DFT results

At the PET-MAD-S 1.6 (machine-learned potential) level, beta-brass (CuZn) (space group Pm-3m) shows a G_VRH of 35.26 GPa, a VRH Young's modulus of 96.11 GPa, an elastic tensor component C11 of 123.5 GPa, an elastic tensor component C12 of 113.4 GPa, an elastic tensor component C44 of 94.63 GPa and a VRH Poisson's ratio of 0.363. Experimentally, CuZn (Pm-3m) has a shear modulus of 36.9 GPa (298 K, Hill average of single-crystal elastic constants, ultrasonic), a C11 of 129.1 GPa (bcc, single crystal, ordered), a C12 of 109.7 GPa (single crystal), a C44 of 82.4 GPa (298 K, adiabatic) and a Poisson's ratio of 0.356 (298 K, adiabatic, Hill average of single-crystal elastic constants, ultrasonic). Experimentally, CuZn (bcc) has a Young's modulus of 98.067 GPa (polycrystal).
According to r2SCAN+D3(BJ), Al2SeS (space group P-6m2) (P-6m2 site ordering, fraction of unlike pairs = 0%) has a D_calc of 2.954 g cm⁻³, a mean nearest-neighbor separation of 2.373 Å, a lattice constant a of 3.646 Å and a lattice parameter c of 32.22 Å.